When a cubic AlCoHfIr(1 1 0) slab [No. 216] (t_film = 4.3 Å) is calculated with hybrid DFT (HSE06), the density of states N(E) averaged over approximately E_F ± 0.2 eV is 0.318 states/eV per atom, the spin polarization P close to the Fermi level is -8.02 % and the maximum atom-resolved spin moment is 1.650 μB.

When a monoclinic CoNiZr2(1 0 0) slab [No. 11] (t_film = 9.8 Å) is calculated with PET-OMat-S (machine-learned potential), the specific surface energy is 1.27 J m⁻².

When a monoclinic H2HfSe2(0 1 0) slab [No. 12] (t_film = 11.4 Å) is calculated with DFT (LDA), the calculated VBM–CBM gap is 0.87 eV.

When a monoclinic Rb2Te5(0 0 1) slab [No. 12] (t_film = 15.3 Å) is calculated with hybrid DFT (HSE06), the mean distance to the closest neighbouring atom is 3.079 Å, the slab thickness between the outermost nuclei is 13.44 Å and the shortest interatomic distance is 2.787 Å.

When orthorhombic Bi3Pd8SbSr4 [No. 42] is calculated with DFT (PBEsol), the density of states N(E) averaged over approximately E_F ± 0.4 eV is 0.478 states/eV per atom and the mixing energy relative to SrPd2Bi and SrPd2Sb in the Pmmn structure is -0.007 meV atom⁻¹.

We ran DFT (PBEsol) on the (010) surface of Sr2Ag2In [C2/c] (6.1 Å film) and found that its electron work function is 2.80 eV.

When monoclinic InMg3Zn [No. 12] is calculated with PET-OMat-S (machine-learned potential), the mean atomic volume is 21.3 Å³/atom.

When rhombohedral MnMoO6Sc2 [No. 146] is calculated with rSCAN, the magnetic moment is 0.43 μB per atom.

We ran hybrid DFT (HSE06) on a Ge atom occupying an As lattice site (Ge_As) (site 1 of 2) in orthorhombic Al2As3In2P [No. 38] (1 of 12 replaced) and found that its calculated largest gap near E_F is 1.238 eV and its calculated electronic gap between occupied and empty levels is 0.000 eV.

We ran HISS+SOC on a tetragonal Na4O5U(0 0 1) slab [No. 87] (t_film = 4.6 Å) and found that its calculated minimum direct energy gap is 4.492 eV.

We ran r2SCAN+SOC on a neutral Al-on-Mo antisite (next to 12 Al) in WMo3Cu2Al10 [Cmmm] (32-atom cell) and found that its density of states N(E) averaged over approximately E_F ± 0.4 eV is 0.252 states/eV per atom.

When a La atom occupying an Y lattice site (La_Y) in tetragonal BiPt2Y2 [No. 127] (1 of 12 replaced) is calculated with DFT (PBEsol), the density of states N(E) averaged over approximately E_F ± 0.4 eV is 0.431 states/eV per atom.

We ran DFT (r2SCAN) on ScInGaAl2N5 [C2221] and found that its m_e* is 0.32 m0.

When an Au atom occupying a Cu lattice site (Au_Cu) (next to 7 Cu, 2 Ni and 3 Zn) in triclinic Cu7NiZn4 [No. 2] (1 of 14 replaced) is calculated with DFT (r2SCAN), the cell length a is 4.523 Å, the unit-cell parameter b is 5.154 Å, the unit-cell edge length c is 6.818 Å, the average distance from the impurity site to the 12 nearest atoms is 2.635 Å and the ΔV_atom/V_atom is 2.418 %.

When a neutral Sc vacancy in ScAgZrSe4 [Imma] (28-atom cell, from the pure elements) is calculated with r2SCAN+D3(BJ)-ATM, the defect formation enthalpy ΔH_f is 7.33 eV.

We ran DFT (PBEsol) on Se substituting for N (site 1 of 4) in Sr2TaN3 [C2/c] (1 in 12) and found that its energy of substitution is 1.82 eV.

We ran DFT (PBEsol) on a hexagonal AsAuSr(11-20) slab [No. 187] (t_film = 6.7 Å) and found that its electron work function is 3.90 eV.

We ran DFT (r2SCAN) on triclinic Hg2In3Li3S5Se3 [No. 1] and found that its bulk modulus B_0 is 41 GPa.

When a simple cubic polonium(3 1 1) slab (t_film = 5.0 Å) is calculated with optPBE-vdW, the electron work function is 4.91 eV.

When a P atom occupying a C lattice site (P_C) in hexagonal titanium aluminum carbide 312 [No. 194] (1 of 16 replaced) is calculated with DFT (r2SCAN), the energy of substitution is 1.24 eV.

We ran vdW-DF3-opt2 on tetragonal Mo4Ta5V [No. 123] and found that its density of states N(E) averaged over approximately E_F ± 0.2 eV is 0.886 states/eV per atom.

When a tetragonal Ba3Mg2(1 1 0) slab [No. 123] (t_film = 12.1 Å) is calculated with DFT (PBEsol), the electron work function is 2.51 eV.

We ran hybrid DFT (HSE06) on the (110) surface of SnSTe [Imma] (8.3 Å film) and found that its valence band maximum below the vacuum level is 5.90 eV.

When Pb substituting for Al (3-fold site) in Sr5Al5Sn [P-6m2] (1 in 20) is calculated with hybrid DFT (HSE06), the density of states N(E) averaged over approximately E_F ± 0.4 eV is 0.275 states/eV per atom.

We ran DFT (LDA) on a tetragonal NbNi2(0 0 1) slab [No. 139] (t_film = 3.9 Å) (remark: doubtful: it includes the strain energy of another functional's geometry) and found that its specific surface energy is 2.91 J m⁻².

We ran DFT (r2SCAN) on a Cd atom occupying a Bi lattice site (Cd_Bi) (next to 8 Bi and 4 Sr) in tetragonal Bi6CaSr [No. 123] (1 of 24 replaced) and found that its cell length a is 4.974 Å, its unit-cell edge length c is 10.13 Å, its average distance from the impurity site to the 12 nearest atoms is 3.527 Å and its ΔV_atom/V_atom is -0.573 %.

We ran DFT (r2SCAN) on hexagonal AuCu6Sn5 [No. 187] and found that its cell length a is 4.085 Å and its unit-cell edge length c is 15.12 Å.

When Ga substituting for Si in HfSn2SiO8 [I-4m2] (1 in 4) is calculated with DFT (r2SCAN), the total magnetic moment per cell is 1 μB and the maximum atom-resolved spin moment is 0.085 μB.

When cubic PPtS [No. 198] is calculated with PET-MAD-S 1.6 (machine-learned potential), the mean atomic volume is 16.5 Å³/atom.

When a neutral Mg vacancy defect (Vac_Mg) (next to 2 In and 10 Mg) in hexagonal BiInMg14 [No. 187] (48 atoms per supercell) is calculated with DFT (r2SCAN), the average outward relaxation of the first-neighbor shell around the defect is -0.035 Å and the maximum host-atom displacement is 0.085 Å.

We ran DFT (PBEsol) on a tetragonal Al4As3GaSb2(1 0 0) slab [No. 119] (t_film = 6.2 Å) (remark: doubtful) and found that its electron work function is 4.85 eV.

We ran DFT (r2SCAN) on Mo substituting for Sb in Sc2SbO2 [I4/mmm] (1 in 5) and found that its energy of substitution is 2.49 eV.